DD-r²SCAN gives C on O's site next to interstitial Li in β-Ga2O3 [C2/m] (in its lowest form at each charge) (remark: not checked against measurements) a P_min (q = +1, EF at VBM), lowest principal value of the elastic dipole tensor Pij (P > 0 for expansion) of -2.8 eV, an intermediate principal component of the defect elastic dipole in charge state +1, Fermi energy at the valence-band maximum, positive for a defect that expands the host of 14.8 eV and a highest principal component of the elastic dipole tensor, P_max (charge state +1, Fermi level at the valence band maximum, positive for expansion of the host) of 21.5 eV.
DD-r²SCAN predicts that a Ge-for-Zr substitution complexed with the O self-interstitial in monoclinic O2Zr (in its lowest form at each charge) (remark: not checked against measurements) has a P_min (q = -2, EF at VBM), lowest principal value of the elastic dipole tensor Pij (P > 0 for expansion) of -7.4 eV, an intermediate principal component of the defect elastic dipole in charge state -2, Fermi energy at the valence-band maximum, positive for a defect that expands the host of -5.1 eV and a highest principal component of the elastic dipole tensor, P_max (charge state -2, Fermi level at the valence band maximum, positive for expansion of the host) of 14.9 eV.
DFT-r2SCAN predicts that a C-for-N substitution in beta-N4Si3 (in its lowest form at each charge) (remark: the supercell may bias an open shell's anisotropy; not checked against measurements) has a lowest principal elastic dipole moment at charge 0 (positive sign: defect expands the lattice) of 0.8 eV, a middle principal value of the elastic dipole tensor Pij at q = 0 (positive = expands the crystal) of 9.1 eV and a maximum eigenvalue of the elastic dipole tensor Pij for q = 0 (positive = expansive) of 9.1 eV.
DFT-r2SCAN gives interstitial Mn in diamond-cubic Ge [Fd-3m] (in its lowest form at each charge) a P_min (q = +1, EF at VBM), lowest principal value of the elastic dipole tensor Pij (P > 0 for expansion) of 4.0 eV, an intermediate principal component of the defect elastic dipole in charge state +1, Fermi energy at the valence-band maximum, positive for a defect that expands the host of 6.7 eV and a highest principal component of the elastic dipole tensor, P_max (charge state +1, Fermi level at the valence band maximum, positive for expansion of the host) of 6.7 eV.
DFT-r2SCAN predicts that a K-for-Al substitution in wurtzite AlN [P6_3mc, no. 186] (in its lowest form at each charge) (remark: the spin is unsure; not checked against measurements) has a lowest principal elastic dipole moment at charge 0 (positive sign: defect expands the lattice) of 18.0 eV, a middle principal value of the elastic dipole tensor Pij at q = 0 (positive = expands the crystal) of 21.7 eV and a maximum eigenvalue of the elastic dipole tensor Pij for q = 0 (positive = expansive) of 21.9 eV.
DD-r²SCAN gives an Al-for-Zn substitution complexed with a N-for-O substitution in GaInO4Zn [P2/m, no. 10] (with its cations ordered, in its lowest form at each charge) (remark: the supercell may bias an open shell's anisotropy; not checked against measurements) a P_min (q = +1, EF at VBM), lowest principal value of the elastic dipole tensor Pij (P > 0 for expansion) of -4.4 eV, an intermediate principal component of the defect elastic dipole in charge state +1, Fermi energy at the valence-band maximum, positive for a defect that expands the host of -3.3 eV and a highest principal component of the elastic dipole tensor, P_max (charge state +1, Fermi level at the valence band maximum, positive for expansion of the host) of 3.2 eV.
DD-r²SCAN predicts that a Sc vacancy defect in cubic O3Sc2 (in its lowest form at each charge) (remark: the supercell may bias an open shell's anisotropy; not checked against measurements) has a lowest principal elastic dipole moment at charge 0 (positive sign: defect expands the lattice) of -3.9 eV, a middle principal value of the elastic dipole tensor Pij at q = 0 (positive = expands the crystal) of 7.2 eV and a maximum eigenvalue of the elastic dipole tensor Pij for q = 0 (positive = expansive) of 9.6 eV.
DFT-r2SCAN predicts that a F-for-O substitution complexed with a Si-for-Hf substitution in o-HfO2 [Pca2_1, no. 29] (in its lowest form at each charge) (remark: not checked against measurements) has a P_min (q = -1, EF at VBM), lowest principal value of the elastic dipole tensor Pij (P > 0 for expansion) of 9.1 eV, an intermediate principal component of the defect elastic dipole in charge state -1, Fermi energy at the valence-band maximum, positive for a defect that expands the host of 12.1 eV and a highest principal component of the elastic dipole tensor, P_max (charge state -1, Fermi level at the valence band maximum, positive for expansion of the host) of 17.9 eV.
DFT-r2SCAN predicts that a Sn-for-Hf substitution in HfO4Si [I4_1/amd, no. 141] (in its lowest form at each charge) (remark: not checked against measurements) has a P_min (q = -2, EF at VBM), lowest principal value of the elastic dipole tensor Pij (P > 0 for expansion) of 26.5 eV, an intermediate principal component of the defect elastic dipole in charge state -2, Fermi energy at the valence-band maximum, positive for a defect that expands the host of 26.5 eV and a highest principal component of the elastic dipole tensor, P_max (charge state -2, Fermi level at the valence band maximum, positive for expansion of the host) of 29.3 eV.
DD-r²SCAN predicts that a Cu-for-Si substitution in 4H-CSi (in its lowest form at each charge) (remark: not checked against measurements) has a P_min (q = -1, EF at VBM), lowest principal value of the elastic dipole tensor Pij (P > 0 for expansion) of 1.3 eV, an intermediate principal component of the defect elastic dipole in charge state -1, Fermi energy at the valence-band maximum, positive for a defect that expands the host of 1.3 eV and a highest principal component of the elastic dipole tensor, P_max (charge state -1, Fermi level at the valence band maximum, positive for expansion of the host) of 13.9 eV.
DD-r²SCAN predicts that a Cu-for-Ga substitution in cubic GaP (in its lowest form at each charge) (remark: not checked against measurements) has a lowest principal elastic dipole moment at charge 0 (positive sign: defect expands the lattice) of -5.3 eV, a middle principal value of the elastic dipole tensor Pij at q = 0 (positive = expands the crystal) of -4.6 eV and a maximum eigenvalue of the elastic dipole tensor Pij for q = 0 (positive = expansive) of 1.5 eV.
DFT-PBEsol gives interstitial C in MnP-type NiSi [Pnma, no. 62] (in the lowest form on its migration path) (remark: a rival form or path lies close; not checked against measurements) a P_min, lowest principal value of the elastic dipole tensor Pij (P > 0 for expansion) of 3.7 eV, an intermediate eigenvalue of the elastic dipole tensor (positive for lattice expansion) of 8.8 eV and a largest principal value of the elastic dipole tensor (positive for lattice expansion) of 19.2 eV.